Compound; Space group; Theory; Smallest vertical gap relative to the band gap E_g, both from DD-r2SCANH [eV]
RbIO3; Cc, #9; DD-r2SCANH with spin-orbit coupling; 0.66
TlBa2TaO6; R-3, #148; DD-r2SCANH with spin-orbit coupling; 0.33
CuCdGaS3; Cm, #8; DD-r2SCANH with spin-orbit coupling; 0.00
Rb2PtSe2; Immm, #71; DD-r2SCANH with spin-orbit coupling; 0.54
Mg2PCl; I-42d, #122; DD-r2SCANH; 0.26
In3Te4Cl; Cm, #8; DD-r2SCANH with spin-orbit coupling; 0.04
Ca2ScNbO6; R3; DD-r2SCANH with spin-orbit coupling; 0.08
Li2HfBr6; C2/m, #12; DD-r2SCANH with spin-orbit coupling; 0.04
TiMoO2(PO4)2; C2/c, #15; DD-r2SCANH with spin-orbit coupling; 0.08
Li2SiS3; Cmc21, #36; DD-r2SCANH; 0.23
Hf3GeO8; P2/c, #13; DD-r2SCANH with spin-orbit coupling; 0.05
CsAu2PS4; I222, #23; DD-r2SCANH with spin-orbit coupling; 0.08
S3O8; P1, #1; DD-r2SCANH; 0.22
CaNbO3(OH); P21, #4; DD-r2SCANH with spin-orbit coupling; 0.00
LiSrN; P42/mmc, #131; DD-r2SCANH with spin-orbit coupling; 0.61
Cu4TiTe4; I-42m, #121; DD-r2SCANH with spin-orbit coupling; 0.24
titanite (CaTiSiO5); C2/c, #15; DD-r2SCANH; 0.09
RbClO2; Cmcm; DD-r2SCANH with spin-orbit coupling; 0.38
Bi2SiO5; Cmc21, #36; DD-r2SCANH with spin-orbit coupling; 0.07
RbAg3Te2; C2/m, #12; DD-r2SCANH with spin-orbit coupling; 0.02
NbS2Br2; P-1, #2; DD-r2SCANH with spin-orbit coupling; 0.03
VO2F·H2O; Cm, #8; DD-r2SCANH; 0.76
TlAlF4; C2/c; DD-r2SCANH with spin-orbit coupling; 0.25
Ba2CdTeO6; Fm-3m; DD-r2SCANH with spin-orbit coupling; 0.00
YSc2Se3Cl3; P2/c, #13; DD-r2SCANH with spin-orbit coupling; 0.10
Li2GeF6; P42/mnm; DD-r2SCANH with spin-orbit coupling; 0.00
Na2LiNbS4; I-4, #82; DD-r2SCANH with spin-orbit coupling; 0.28
LiAsP2O7; P-1; DD-r2SCANH with spin-orbit coupling; 0.00
Na3LaOBr4; P4/nmm; DD-r2SCANH with spin-orbit coupling; 0.00
WSeBr4; I4; DD-r2SCANH with spin-orbit coupling; 0.11
Na3BP2; R-3c, #167; DD-r2SCANH; 0.24
AgZnVO4; I-4, #82; DD-r2SCANH with spin-orbit coupling; 0.07